Simulation summary

| Compound | Space group | Case | Functional | Remark | Fermi level above the bulk VBM at which the defect at the core changes between charge states +1 and 0 [eV] | Fermi level above the bulk VBM at which the defect at the core changes between charge states 0 and -1 [eV] | Charge transition level ε(+1/0) in the bulk, relative to the VBM [eV] |
|---|---|---|---|---|---|---|---|
| CSi | F-43m | V on Si's site at the C core of the Lomer edge dislocation, Burgers vector 1/2⟨110⟩, line along ⟨110⟩, glide plane (001), core structure: 5/7 ring, one defect per 12.3 Å of line | r²SCAN | not checked against measurements; the crystal between the cell's cores is strongly sheared | 0.58 | 1.07 | 1.07 |